First-principles data

crystal	symmetry	system	functional	remark	result
LiAlO2(100)–In(101) interface	-	-	r2SCAN+rVV10 with HSE06 band edges	-	electron barrier 2.54 eV
orthorhombic Lu2BaO4	Pnma, no. 62	La at the Ba position (La_Ba), under the most favorable growth conditions for the defect	r2SCAN with HSE06 band edges	further charges may be stable	formation energy with Fermi level at valence band top (charge +1) -3.44 eV
monoclinic MoHfSr2O6	P21/c, no. 14	-	r2SCAN+U	-	field gradient's asymmetry (Mo) 0.16
diamond-cubic Ge	Fd-3m	Br on Ge's site	r2SCAN with HSE06 band edges	-	transition level above valence band (+1/0) 0.40 eV; transition level below conduction band (+1/0) 0.37 eV
monoclinic SnZnCu2Te3Se	Cm, no. 8	-	r2SCAN+rVV10	-	rms displacement along one axis at 0 K (Cu) 0.052 Å; rms displacement along one axis at 0 K (Zn) 0.050 Å; rms displacement along one axis at 0 K (Sn) 0.040 Å; rms displacement along one axis at 0 K (Te) 0.039 Å; rms displacement along one axis at 0 K (Se) 0.043 Å
1:2 ordered perovskite Nb2MgBa3O9	-	W at the Nb position (W_Nb), under the most favorable growth conditions for the defect	r2SCAN with HSE06 band edges	further charges may be stable	formation energy with Fermi level at valence band top (charge +1) -3.35 eV; formation energy with Fermi level at valence band top (charge 0) 0.24 eV; formation energy with Fermi level at valence band top (charge -1) 4.64 eV
rhombohedral Fe6Si	R-3m, no. 166	-	r2SCAN with spin–orbit coupling	-	orbital moments (spins along c, Si) -0.002 μB; orbital moments (spins along a, Si) -0.002 μB
rhombohedral Hg3LiRb2F12	R-3, no. 148	-	DFT-r2SCAN	-	hole mass (in the ab plane) 36 m_e; hole mass (along c) 14 m_e